Simulation summary

## α-AlF3(01-12) at its sixfold site, ligand transfer F* + TiCl4 → Cl* + TiFCl3, which hands Cl to a top Al atom (originally bonded to 6 F), 1.92 nm² cell
transition-state theory on ωB97M-V//r2SCAN+rVV10 results
remark: r2SCAN+rVV10 missed its lab check on barriers; a higher saddle may lie on the way; a lower path may exist; the products lie above the transition state
common logarithm of the reaction frequency per free site in s⁻¹ at 350 °C, gas supplied at 1 Torr: 1.9
base-10 logarithm of the forward rate constant in s⁻¹ at 150 °C, with the adsorbed state as the initial state: -2.3
base-10 logarithm of the forward rate constant in s⁻¹ at 250 °C, with the adsorbed state as the initial state: 0.8
base-10 logarithm of the forward rate constant in s⁻¹ at 350 °C, with the adsorbed state as the initial state: 2.9

## amorphous SiO2 surface with 4.1 fluorine atoms per square nanometer, etch step (*O)2SiF2 + CF3(g) → (*O)SiF2(CF3) + *O• (CF3• breaking the Si-O back bond, from the Si side), Si–F = 1.56/1.58 Å and Si–O = 1.60/1.61 Å for one Si of the site before scission of its 1.61 Å bond, 1.45 nm² supercell
transition-state theory on HSE06-D3(BJ)//r2SCAN+rVV10 with a ωB97M-V cluster correction results
remark: r2SCAN+rVV10 missed its lab check on barriers; a lower path may exist; one patch of a glass that a learned potential made; one site of one small amorphous model; semilocal DFT tends to lower or remove radicals' barriers; the surface is metastable, as it has a lower form
decadic logarithm of the barrier-crossing frequency per vacant site in s⁻¹ from the gas at 1 Torr and 25 °C: -43.6
decadic logarithm of the barrier-crossing frequency per vacant site in s⁻¹ from the gas at 1 Torr and 250 °C: -24.2
decadic logarithm of the barrier-crossing frequency per vacant site in s⁻¹ from the gas at 1 Torr and 600 °C: -13.6
log10 of the forward rate constant (s⁻¹) at 25 °C, starting from the adsorbed reactant: -34.0

## β-Si3N4(0001) with a mixed termination of 6.0 NH2 nm⁻² and 6.0 NH nm⁻², etch step (*N)2(*NH)Si(OH) + HF(g) → (*N)2SiF(OH)···*NH2 (HF adding across the Si-N back bond (to *NH)), 1.50 nm² supercell
transition-state theory on RPBE//r2SCAN+rVV10 results
remark: r2SCAN+rVV10 missed its lab check on barriers; a higher saddle may lie on the way
decadic logarithm of the barrier-crossing frequency per vacant site in s⁻¹ from the gas at 1 Torr and 25 °C: -19.2
decadic logarithm of the barrier-crossing frequency per vacant site in s⁻¹ from the gas at 1 Torr and 250 °C: -9.9
decadic logarithm of the barrier-crossing frequency per vacant site in s⁻¹ from the gas at 1 Torr and 600 °C: -5.0
log10 of the forward rate constant (s⁻¹) at 25 °C, starting from the adsorbed reactant: -16.3
log10 of the forward rate constant (s⁻¹) at 250 °C, starting from the adsorbed reactant: -4.1
log10 of the forward rate constant (s⁻¹) at 600 °C, starting from the adsorbed reactant: 2.4

## Si(111), with one F on each top Si atom, etch step (*Si)3SiF + HCl(g) → (*Si)2SiClF + *SiH (HCl breaking the Si-Si back bond), 1.15 nm² cell
transition-state theory on HSE06-D3(BJ)//r2SCAN+rVV10 with a CCSD(T) cluster correction results
remark: r2SCAN+rVV10 missed its lab check on barriers
decadic logarithm of the barrier-crossing frequency per vacant site in s⁻¹ from the gas at 1 Torr and 25 °C: -32.1
decadic logarithm of the barrier-crossing frequency per vacant site in s⁻¹ from the gas at 1 Torr and 250 °C: -17.0
decadic logarithm of the barrier-crossing frequency per vacant site in s⁻¹ from the gas at 1 Torr and 600 °C: -8.8

## hydroxylated monoclinic HfO2(-111), with 2.3 terminal OH and 2.3 bridging OH per nm², reaction O-SiMe2(NMe2)* + H2O → O-SiMe2(OH)* + HNMe2 (co-reactant's ligand exchange; following O-H* + SiMe2(NMe2)2 → O-SiMe2(NMe2)* + HNMe2; the grafted Si is bonded to one O of the surface), 1.31 nm² cell
transition-state theory on r2SCAN+rVV10 results
remark: this method missed its lab check on barriers; a higher saddle may lie on the way; the barrier may be largely the molecule's release from another site
log10 of the number of barrier crossings per second per free site from the gas at 1 Torr, 300 °C: -8.6
log10 of the number of barrier crossings per second per free site from the gas at 1 Torr, 400 °C: -7.2
base-10 logarithm of the rate constant (s⁻¹) at 100 °C, with the adsorbed state as the initial state: -19.3
base-10 logarithm of the rate constant (s⁻¹) at 200 °C, with the adsorbed state as the initial state: -12.6
base-10 logarithm of the rate constant (s⁻¹) at 300 °C, with the adsorbed state as the initial state: -8.3
base-10 logarithm of the rate constant (s⁻¹) at 400 °C, with the adsorbed state as the initial state: -5.2

## amorphous AlOF (a-AlOF), ligand transfer F* + AlCl(CH3)2 → Cl* + AlF(CH3)2, which hands Cl to a top Al atom (originally bonded to 4 F and 2 O), surface unit cell of 1.39 nm²
transition-state theory on ωB97M-V//r2SCAN+rVV10 results
remark: r2SCAN+rVV10 missed its lab check on barriers; a higher saddle may lie on the way; a lower path may exist; one site of one small amorphous model; the barrier may be largely the molecule's release from another site; the products lie above the transition state; the starting site has a lower form
common logarithm of the reaction frequency per free site in s⁻¹ at 350 °C, gas supplied at 1 Torr: -1.4
base-10 logarithm of the forward rate constant in s⁻¹ at 150 °C, with the adsorbed state as the initial state: -7.7
base-10 logarithm of the forward rate constant in s⁻¹ at 250 °C, with the adsorbed state as the initial state: -3.9
base-10 logarithm of the forward rate constant in s⁻¹ at 350 °C, with the adsorbed state as the initial state: -1.4

## fluorinated rutile SnO2(110) surface with F coverage of 9.3 nm⁻², ligand transfer F* + SiCl4 → Cl* + SiFCl3, which hands Cl to a top Sn atom (originally bonded to 5 O and 1 F), surface unit cell of 1.29 nm²
transition-state theory on RPBE//r2SCAN+rVV10 results
remark: r2SCAN+rVV10 missed its lab check on barriers; sensitive to the slab's thickness
common logarithm of the reaction frequency per free site in s⁻¹ at 150 °C, gas supplied at 1 Torr: -23.4
common logarithm of the reaction frequency per free site in s⁻¹ at 250 °C, gas supplied at 1 Torr: -18.8
common logarithm of the reaction frequency per free site in s⁻¹ at 350 °C, gas supplied at 1 Torr: -15.6

## otherwise hydrogen-covered GaN(0001) surface, reaction GaH(g) + NH2* → NH(GaH2)* (insertion in a surface bond) at a surface Ga atom, fractional H surface coverage 0.75, Ga-H at a neighbouring site, slab supercell with 1.05 nm² surface area per side
transition-state theory on RPBE//r2SCAN+rVV10 results
remark: not checked against measurements; the surface rearranged as it relaxed
log10 of the number of barrier crossings per second per free site from the gas at 1 Torr, 900 °C: 0.8
log10 of the number of barrier crossings per second per free site from the gas at 1 Torr, 1100 °C: 1.1
base-10 logarithm of the rate constant (s⁻¹) at 700 °C, with the adsorbed state as the initial state: 0.6
base-10 logarithm of the rate constant (s⁻¹) at 900 °C, with the adsorbed state as the initial state: 2.8
base-10 logarithm of the rate constant (s⁻¹) at 1100 °C, with the adsorbed state as the initial state: 4.4

## hydrogen-covered silicon (001)-2×1 surface with a single subsurface germanium atom immediately under the reacting site, reaction Si3H8(g) + H* → SiH3* + Si2H6(g) (exchange with a surface group; the molecule's Si atom gives one of its own H atoms to the leaving group, and takes the surface's) at a surface Si atom, surface cell area 2.36 nm²
transition-state theory on rev-vdW-DF2//r2SCAN+rVV10 results
remark: not checked against measurements; a higher saddle may lie on the way; a lower path may exist
log10 of the number of barrier crossings per second per free site from the gas at 1 Torr, 400 °C: -9.0
log10 of the number of barrier crossings per second per free site from the gas at 1 Torr, 600 °C: -6.6
log10 of the number of barrier crossings per second per free site from the gas at 1 Torr, 800 °C: -5.1
log10 of the number of barrier crossings per second per free site from the gas at 1 Torr, 1000 °C: -4.0
base-10 logarithm of the rate constant (s⁻¹) at 400 °C, with the adsorbed state as the initial state: -0.1
base-10 logarithm of the rate constant (s⁻¹) at 600 °C, with the adsorbed state as the initial state: 2.8

## clean Si(001)-(2×1) with one subsurface P atom just below the reaction site, reaction AsH3(g) → AsH2* + H* (dissociative adsorption) at the two atoms of one dimer (bare Si and bare Si), surface cell area 2.36 nm²
transition-state theory on r2SCAN+rVV10 results
remark: this method missed its lab check on barriers; a lower path may exist
log10 of the number of barrier crossings per second per free site from the gas at 1 Torr, 600 °C: 4.4
log10 of the number of barrier crossings per second per free site from the gas at 1 Torr, 800 °C: 4.1
log10 of the number of barrier crossings per second per free site from the gas at 1 Torr, 1000 °C: 3.9

## fluorinated alpha-Al2O3(0001), 10.2 F/nm², ligand transfer F* + SiCl2(CH3)2 → Cl* + SiFCl(CH3)2, which hands Cl to a top Al atom (originally bonded to 2 O and 2 F), surface unit cell of 1.37 nm²
transition-state theory on RPBE//r2SCAN+rVV10 results
remark: r2SCAN+rVV10 missed its lab check on barriers; the starting site has a lower form
common logarithm of the reaction frequency per free site in s⁻¹ at 150 °C, gas supplied at 1 Torr: -10.0
common logarithm of the reaction frequency per free site in s⁻¹ at 250 °C, gas supplied at 1 Torr: -8.0
common logarithm of the reaction frequency per free site in s⁻¹ at 350 °C, gas supplied at 1 Torr: -6.6

## H-covered (000-1) surface of the 4H polytype of SiC, with bilayer steps, reaction CH3(g) + H* → CH4(g) (abstraction by a radical) at a surface Si atom at a step's edge, surface cell area 2.62 nm²
transition-state theory on HSE06-D3(BJ)//r2SCAN+rVV10 results
remark: r2SCAN+rVV10 missed its lab check on barriers
log10 of the number of barrier crossings per second per free site from the gas at 1 Torr, 1100 °C: 4.1
log10 of the number of barrier crossings per second per free site from the gas at 1 Torr, 1350 °C: 4.2
log10 of the number of barrier crossings per second per free site from the gas at 1 Torr, 1600 °C: 4.3

## H-passivated Ge(100)-(2×1), each dimer atom bonded to one H, reaction Ge-H* + SiCl4 → Ge-SiCl3* + HCl (ligand exchange on a hydrogen-ended surface), surface cell area 1.28 nm²
transition-state theory on RPBE//r2SCAN+rVV10 results
remark: not checked against measurements
log10 of the number of barrier crossings per second per free site from the gas at 1 Torr, 100 °C: -30.1
log10 of the number of barrier crossings per second per free site from the gas at 1 Torr, 200 °C: -23.2
log10 of the number of barrier crossings per second per free site from the gas at 1 Torr, 300 °C: -18.7
log10 of the number of barrier crossings per second per free site from the gas at 1 Torr, 400 °C: -15.5

## amorphous InGaZnO4 with a surface OH density of 6.9 nm⁻², reaction OH* + N2H4 → NHNH2* + H2O (surface group's replacement), 1.16 nm² surface cell
transition-state theory on RPBE//r2SCAN+rVV10 results
remark: not checked against measurements; a higher saddle may lie on the way; one patch of a glass that a learned potential made; the barrier may be largely the molecule's release from another site; the products lie above the transition state
log10 of the number of barrier crossings per second per free site from the gas at 1 Torr and 200 °C: -6.5
log10 of the number of barrier crossings per second per free site from the gas at 1 Torr and 300 °C: -5.3
log10 of the number of barrier crossings per second per free site from the gas at 1 Torr and 400 °C: -4.4

## otherwise hydrogen-terminated diamond(111), reaction H(g) + CH3* → CH2* + H2(g) (abstraction by a radical) at a surface C atom, with an H-terminated C neighbour, 0.88 nm² supercell
transition-state theory on HSE06-D3(BJ)//r2SCAN+rVV10 results
remark: r2SCAN+rVV10 missed its lab check on barriers
log10 of the number of barrier crossings per second per free site from the gas at 1 Torr, 700 °C: 3.5
log10 of the number of barrier crossings per second per free site from the gas at 1 Torr, 900 °C: 3.8
log10 of the number of barrier crossings per second per free site from the gas at 1 Torr, 1100 °C: 4.0

## GaAs(100)-(2×2), ending in As dimers with one H each, etch step *AsH + HCl(g) → Cl (on 2 Ga) + *AsH-H (HCl splitting its H-Cl bond), surface unit cell of 1.28 nm²
transition-state theory on rev-vdW-DF2//r2SCAN+rVV10 results
remark: not checked against measurements
common logarithm of the reaction frequency per free site in s⁻¹ at 25 °C, gas supplied at 1 Torr: -4.6
common logarithm of the reaction frequency per free site in s⁻¹ at 250 °C, gas supplied at 1 Torr: -1.3
common logarithm of the reaction frequency per free site in s⁻¹ at 600 °C, gas supplied at 1 Torr: 0.6
base-10 logarithm of the forward rate constant in s⁻¹ at 25 °C, with the adsorbed state as the initial state: 0.3
base-10 logarithm of the forward rate constant in s⁻¹ at 250 °C, with the adsorbed state as the initial state: 5.4
base-10 logarithm of the forward rate constant in s⁻¹ at 600 °C, with the adsorbed state as the initial state: 8.2

## H-covered In0.5Ga0.5P(001)-2×2, reaction Zn(CH3)2(g) + H* → ZnCH3* + CH4(g) (exchange with a surface group; the molecule's C atom bonds to the surface group's H atom, and the rest of the molecule stays on the surface) at a surface P atom, one H on each dimer, 1.28 nm² cell
transition-state theory on RPBE//r2SCAN+rVV10 results
remark: not checked against measurements; one random arrangement of the alloy
log10 of the number of barrier crossings per second per free site from the gas at 1 Torr, 400 °C: -7.3
log10 of the number of barrier crossings per second per free site from the gas at 1 Torr, 550 °C: -5.5
log10 of the number of barrier crossings per second per free site from the gas at 1 Torr, 700 °C: -4.3

## H/AlN(000-1), reaction SiH4(g) + H* → SiH3* + H2(g) (exchange with a surface group; the molecule's H atom bonds to the surface group's H atom, and the rest of the molecule stays on the surface) at a surface N atom, H coverage of 3/4 monolayer, surface supercell of 1.00 nm²
transition-state theory on HSE06-D3(BJ)//r2SCAN+rVV10 results
remark: not checked against measurements
log10 of the number of barrier crossings per second per free site from the gas at 1 Torr, 1100 °C: 1.9
log10 of the number of barrier crossings per second per free site from the gas at 1 Torr, 1350 °C: 2.1
log10 of the number of barrier crossings per second per free site from the gas at 1 Torr, 1600 °C: 2.3
base-10 logarithm of the rate constant (s⁻¹) at 1100 °C, with the adsorbed state as the initial state: 9.1
base-10 logarithm of the rate constant (s⁻¹) at 1350 °C, with the adsorbed state as the initial state: 9.4

## HfF4(100) facet, ligand transfer F* + AlCl(CH3)2 → CH3* + AlFCl(CH3), which hands CH3 to a top Hf atom (originally bonded to 6 F), surface unit cell of 1.52 nm²
transition-state theory on RPBE//r2SCAN+rVV10 results
remark: r2SCAN+rVV10 missed its lab check on barriers; a higher saddle may lie on the way; a lower path may exist; the barrier may be largely the molecule's release from another site; the products lie above the transition state
common logarithm of the reaction frequency per free site in s⁻¹ at 250 °C, gas supplied at 1 Torr: -10.6
common logarithm of the reaction frequency per free site in s⁻¹ at 350 °C, gas supplied at 1 Torr: -9.1
base-10 logarithm of the forward rate constant in s⁻¹ at 150 °C, with the adsorbed state as the initial state: -1.8
base-10 logarithm of the forward rate constant in s⁻¹ at 250 °C, with the adsorbed state as the initial state: 0.8
base-10 logarithm of the forward rate constant in s⁻¹ at 350 °C, with the adsorbed state as the initial state: 2.6

## LaF3(0001) facet, ligand transfer F* + SiCl4 → Cl* + SiFCl3, which hands Cl to a top La atom (originally bonded to 9 F), surface unit cell of 1.33 nm²
transition-state theory on ωB97M-V//r2SCAN+rVV10 results
remark: r2SCAN+rVV10 missed its lab check on barriers; other bonds change too
common logarithm of the reaction frequency per free site in s⁻¹ at 150 °C, gas supplied at 1 Torr: 4.0
common logarithm of the reaction frequency per free site in s⁻¹ at 250 °C, gas supplied at 1 Torr: 3.5
common logarithm of the reaction frequency per free site in s⁻¹ at 350 °C, gas supplied at 1 Torr: 3.2
base-10 logarithm of the forward rate constant in s⁻¹ at 150 °C, with the adsorbed state as the initial state: 8.2
base-10 logarithm of the forward rate constant in s⁻¹ at 250 °C, with the adsorbed state as the initial state: 9.1
base-10 logarithm of the forward rate constant in s⁻¹ at 350 °C, with the adsorbed state as the initial state: 9.7

## clean (001) facet of m-WO3, etch step COF2(g) → COF (on 1 O) + F (on 1 W) (COF2 breaking its C-F bond), surface unit cell of 1.08 nm²
transition-state theory on HSE06-D3(BJ)//r2SCAN+rVV10 results
remark: not checked against measurements; a higher saddle may lie on the way
common logarithm of the reaction frequency per free site in s⁻¹ at 25 °C, gas supplied at 1 Torr: -16.6
common logarithm of the reaction frequency per free site in s⁻¹ at 250 °C, gas supplied at 1 Torr: -9.3
common logarithm of the reaction frequency per free site in s⁻¹ at 600 °C, gas supplied at 1 Torr: -5.2
base-10 logarithm of the forward rate constant in s⁻¹ at 25 °C, with the adsorbed state as the initial state: -14.7
base-10 logarithm of the forward rate constant in s⁻¹ at 250 °C, with the adsorbed state as the initial state: -3.3
base-10 logarithm of the forward rate constant in s⁻¹ at 600 °C, with the adsorbed state as the initial state: 2.8